DFT results

Cs₃PdH₃ (space group P4/mmm)
functional: r2SCAN+rVV10
D_calc: 4.38 g/cm³
formation energy ΔE_cp relative to the most competing phases: 46 meV atom⁻¹
E_coh per atom: 2.24 eV/atom

Cs2KMg3P3 (space group P-62m)
functional: r2SCAN
D_calc: 2.79 g/cm³
formation energy ΔE_cp relative to the most competing phases: 178 meV atom⁻¹
E_coh per atom: 2.56 eV/atom

RbHgCl₃ (space group P4/mmm)
functional: r2SCAN+rVV10
D_calc: 4.73 g/cm³
formation energy ΔE_cp relative to the most competing phases: 7 meV atom⁻¹
E_coh per atom: 2.57 eV/atom

ScMg₂Si₂ (space group P4/mbm)
functional: PBE
D_calc: 2.53 g/cm³
formation energy ΔE_cp relative to the most competing phases: 225 meV atom⁻¹
E_coh per atom: 3.45 eV/atom
density of states at the Fermi level: 0.49 per eV per atom

Dy₂TeS₂ (space group Immm)
functional: r2SCAN
D_calc: 5.70 g/cm³
formation energy ΔE_cp relative to the most competing phases: -2 meV atom⁻¹

ZnTe (zinc telluride) (space group P4̄3m)
functional: PBE
D_calc: 5.44 g/cm³
formation energy ΔE_cp relative to the most competing phases: 96 meV atom⁻¹
E_coh per atom: 2.13 eV/atom
measured: ZnTe (F-43m): cohesive energy 109 kcal/mol; ZnTe (cubic, F-43m): density 5.51 g/cm³ (298 K)

Zr2Ti6Ta (space group P3m1)
functional: r2SCAN
D_calc: 6.36 g/cm³
E_coh per atom: 5.21 eV/atom
density of states at the Fermi level: 0.90 per eV per atom

Rh₂CuIn (space group P4/mmm), spin-restricted
functional: r2SCAN
D_calc: 10.94 g/cm³
E_coh per atom: 4.49 eV/atom
density of states at the Fermi level: 0.804 per eV per atom

TiSnF₈ (space group P4/mmm)
functional: r2SCAN+rVV10
D_calc: 4.31 g/cm³
formation energy ΔE_cp relative to the most competing phases: 39 meV atom⁻¹
E_coh per atom: 4.67 eV/atom

Nb₄Ir₄Ga₅ (space group P4̄3m)
functional: r2SCAN
D_calc: 11.08 g/cm³
formation energy ΔE_cp relative to the most competing phases: 16 meV atom⁻¹
E_coh per atom: 5.80 eV/atom
density of states at the Fermi level: 0.51 per eV per atom

Ti₃Co₅B₂ (space group P4/mbm)
functional: r2SCAN
D_calc: 7.09 g/cm³
density of states at the Fermi level: 0.54 per eV per atom

HgPdF₄ (space group I4/mcm)
functional: r2SCAN+rVV10
D_calc: 7.81 g/cm³
formation energy ΔE_cp relative to the most competing phases: 22 meV atom⁻¹
E_coh per atom: 2.98 eV/atom

VWRe₂B₄ (space group Pmm2)
functional: r2SCAN
D_calc: 13.78 g/cm³
formation energy ΔE_cp relative to the most competing phases: 114 meV atom⁻¹
E_coh per atom: 6.98 eV/atom
density of states at the Fermi level: 0.40 per eV per atom

Li4CaZnFe4O10 (space group P1)
functional: r2SCAN
D_calc: 3.71 g/cm³
formation energy ΔE_cp relative to the most competing phases: 20 meV atom⁻¹
E_coh per atom: 4.84 eV/atom

LiFeW2O8 (space group C2/c)
functional: r2SCAN+U
D_calc: 7.11 g/cm³
formation energy ΔE_cp relative to the most competing phases: -20 meV atom⁻¹
measured: density 7.14 g/cm³ (directly measured density)

Na3InV2O8 (space group C2/m)
functional: r2SCAN
D_calc: 3.71 g/cm³
formation energy ΔE_cp relative to the most competing phases: -27 meV atom⁻¹
E_coh per atom: 5.06 eV/atom